DFT results

r2SCAN+rVV10 predicts that a surface O atom (bonded to 2 Si, and to Mg of the adsorbate; 1.7 Å below the adsorbate-free surface's top heavy atom) beside the adsorbed product of the step O-Mg(C5H5)* + H2O → O-Mg(OH)* + CpH (earlier: MgCp2 binds at O-H and loses Cp as CpH) on α-cristobalite SiO2(101) with 4.9 single silanols per nm² (coverage 0.61 per nm²) (remark: the product may have lower forms) has a smallest bonded O–Si distance of 1.63 angstrom, a longest O–Si bond length of 1.67 angstrom and a length of the O-Mg bond to the adsorbed species of 2.30 angstrom.